Calculated properties

r²SCAN on r²SCAN+rVV10 geometries predicts that a Ta atom (in F5Ta; bonded to 5 F, and to Cl of the surface) of reacted TaF5 (turned into ClF5Ta (with Cl from the slab, on Si)) on Si(100)-(2×1), with one Cl on each dimer atom (coverage 0.85 per nm²) (remark: other products may be lower; less sure, as electrons probably drifted into a level that the hole pulls down) has an atoms-in-molecules (AIM) charge on Ta with the core vacancy present and its charge counted of 2.92 e and a Bader electron gain ΔN of the adsorbate in response to core ionization (overestimates the transferred charge) of 0.50.